Calculated properties

At the PET-OMat-S (machine-learned potential) level, ordered Zr0.75Ti1.25Si (Pm) shows a modulus of rigidity (Hill average) of 86.32 GPa, a Young's modulus (Voigt–Reuss–Hill average) of 212.0 GPa, a highest zone-center phonon frequency of the computed cell of 390.2 cm⁻¹, a ΔH_mix relative to Zr2Si (I4/mcm) and Ti2Si (I4/mcm) of 47.45 meV atom⁻¹, a Poisson's ratio (Hill) of 0.228 and a longitudinal wave speed cL in a polycrystal of 6.971 km s⁻¹.
According to MACE-MPA-0 (machine-learned potential), the (10-11) surface of Ta6Ni7 (R-3m) (4.1 Å film) has a surface energy σ of 2.69 J/m^2.
According to HSE06, Al substituting for V in TiVO4 (Pca21) (1 in 8) has a total magnetization of the cell of 6 Bohr magnetons and a largest local spin magnetic moment μ_spin of 0.809 Bohr magnetons.
According to HSE06, LaIrAl2 (R3m) has a calculated electronic band gap of 0.00 eV.
At the PBEsol level, a (100) slab of In4GaNAs4 (I-4) (film 18.2 angstroms in thickness) shows an ionization potential of 4.85 eV.
According to r2SCAN, ordered Mg0.5Cd0.5SnF6 (I4/mmm) (remark: doubtful) has a calculated electronic band gap of 0.17 eV.
According to N12, LuY2Co9 (R-3m) has a calculated electronic band gap of 0.00 eV.
According to rev-vdW-DF2, a neutral Sn-on-Ni antisite in NiSn2 (Fm-3m) (24-atom cell, Sn-rich) (remark: doubtful: it includes the strain energy of another functional's geometry) has a formation energy E_f of 2.34 eV.
At the rVV10 level, a sheet of In2SiS3 (P-1) (1 layer) shows a conduction band minimum below the vacuum level of 2.98 eV.
At the PBEsol level, the (110) surface of HfNH (F-43m) (10.4 Å film) shows a surface energy σ of 1.61 J/m^2.
At the HSE06 level, a (001) slab of cotunnite-type MnF2 (film 10.3 angstroms in thickness) (remark: not the ground state; doubtful: the cells may differ in a second way, such as a distortion that only some of them made, so their differences needn't come from the stated change) shows an ionization potential of 7.39 eV.
At the r2SCAN level, Mg15Rh3CuHg2 (C2/m) shows a density of states N(E) averaged over approximately EF ± 0.4 eV of 0.413 states/eV per atom, a highest zone-center phonon frequency of the computed cell of 328.7 cm⁻¹ and a ΔH_mix relative to Mg5RhCu (P4/mmm) and Mg5RhHg (P4/mmm) of 2.904 meV atom⁻¹.
According to vdW-DF2, SrSiO3 (Pm-3m) has a calculated largest gap near EF of 3.204 eV and a calculated E_gap (HOMO-LUMO) of 3.204 eV.
According to GW (G0W0@PBE), ordered Cs1.5Rb0.5GeCl3Br (Amm2) has a calculated electronic band gap of 2.75 eV.
According to LDA, HfTaNb2Ni4Si8 (I4mm) has a density of states N(E) averaged over approximately EF ± 0.4 eV of 0.581 states/eV per atom and a largest local spin magnetic moment μ_spin of 0.000 Bohr magnetons.
According to PBEsol, a (11-20) film of LaYCu2Si2 (about 8 Å thick (on the ordered crystal's own axes), with Ni for the outermost Cu) has a mean nearest-neighbour distance of 2.503 angstrom, a thickness excluding van der Waals radii of 6.163 angstrom and a dNN between a substituted site and the rest of the film of 2.290 angstrom.